First-principles data

PBEsol gives Al2S2Te [I41md] a CBM effective mass of 0.37 mₑ.

EV93 gives orthorhombic Ag₂AlGaS₄ [P222₁, no. 17] ((2+2) SL) a CBM effective mass of 0.25 mₑ.